DFT results

| compound | symmetry | system | functional | computed occupied-unoccupied gap [eV] |
|---|---|---|---|---|
| In2Ga3AlSb6 | P3m1 | - | HSE06 | 0.109 |
| In3PAsSb | Imm2 | - | r2SCAN+rVV10 | 0.090 |
| GaAlSb2 | P3m1 | Sn substitutional on Al (site 1 of 3), site fraction 1/12 | PBE+D3 | 0.000 |
| In2PAs | P1 | - | PBE | 0.019 |